Computed values

| compound | case | method | remark | result |
|---|---|---|---|---|
| molybdenum incorporated on the aluminum sublattice at the Σ5 (310) symmetric tilt grain boundary about [001] in CsCl-type RuAl | boundary loaded with 3.55 solute atoms per nm² | r2SCAN meta-GGA | the solute's site lies off the boundary plane | nearest-neighbor Mo-Ru distance (shortest) 2.56 angstrom; nearest-neighbor Mo-Al distance (shortest) 2.87 angstrom; nearest-neighbor Mo-Mo distance (shortest) 2.98 angstrom; Bader-analysis charge state of the molybdenum solute (negative = electrons gained) 0.85 e; additional expansion perpendicular to the boundary plane vs. the clean boundary 0.11 angstrom |
| Mo at the (10-11)[1-210] symmetric tilt grain boundary in hcp Ru | on Ru sites, solute coverage 2.53 atoms/nm² | r2SCAN meta-GGA | - | nearest-neighbor Mo-Ru distance (shortest) 2.63 angstrom; Bader-analysis charge state of the molybdenum solute (negative = electrons gained) 0.85 e; additional expansion perpendicular to the boundary plane vs. the clean boundary 0.03 angstrom |